Computed values

At the GGA-PBEsol level, Cd substituting for Bi (site 3 of 4) in Bi4Ta2O11 [P-1] (1 in 8) (remark: doubtful: the cell isn't fully relaxed) shows a net spin moment of the cell of 1 μB and a largest spin moment on one atom of 0.153 μB.
According to r2SCAN+rVV10, neutral antisite Ni on the Mg sublattice (Ni_Mg) in Mg₆NiO₈ [Fm3̄m] (30 atoms per supercell) has a net spin moment of the cell of 2 μB and a largest spin moment on one atom of 1.670 μB.